DFT results

crystal	space group	case	functional	remark	result
rhombohedral ScBN2	R3m, rhombohedral	at 1.5 GPa	GGA-PBEsol	-	calculated smallest direct gap 2.561 eV
hexagonal gallium arsenide	P63/mmc, hexagonal	-	WC	doubtful: it includes the strain energy of another functional's geometry	relative energy vs. the sphalerite-type polymorph 296.2 meV per atom
tetragonal K2TaNbO6	P4/mmm, tetragonal	applied [110]–[001] shear of +3%	HSE06@PBE	-	calculated smallest direct gap 3.844 eV
orthorhombic V2TaNbO8	Imm2, orthorhombic	spin-unpolarized	RPBE	-	mean density of states in a window of roughly ±0.4 eV centred on EF 0.565 states/eV per atom
tetragonal BaPbSn2Se6	P4/mmm, tetragonal	-	PET-OMat-S (machine-learned potential)	-	atomic volume 30.2 A^3/atom
monoclinic Sc2AlGaO6	Cm, monoclinic	ε_biax = +2.4% in the (010) plane, all other strains zero	PET-OMat-S (machine-learned potential)	-	total energy per atom referenced to zero strain 15.15 meV per atom; average in-plane normal stress (+ tensile, − compressive) 8.483 GPa
cubic Cu3O4	Fd-3m, cubic	at the lattice parameters of Co3O4	GGA-PBEsol	-	magnetization M 0.29 μ_B/atom
Cs2CdSe2O6	R-3m	-	revTPSS	-	E_f -1.26 eV per atom